First-principles data

r2SCAN with HSE06 band edges predicts that a Na interstitial defect (Na_i) in orthorhombic tritantalum pentanitride (remark: a lower state may be missing) has a most positive stable charge of 1 e and a lowest stable charge state of 0.00 e. DD-RSH-CAM gives a Si interstitial defect (Si_i) in ordered In0.75Al0.25As (#215) (atomically ordered alloy) (remark: a charge may not be stable; a lower state may be missing; the guest may have taken a host atom's site; a further charge may be stable; this method missed its lab check) a most positive stable charge of 4 e. HSE06 hybrid DFT gives a C interstitial defect (C_i) in wurtzite aluminium nitride (remark: a lower state may be missing; this method missed its lab check) a most positive stable charge of 4 e and a lowest stable charge state of -2 e. DD-RSH-CAM gives a substitutional Zn impurity at the Ti site (ZnTi) in tausonite (strontium titanium oxide) a most positive stable charge of 2 e and a lowest stable charge state of -2 e.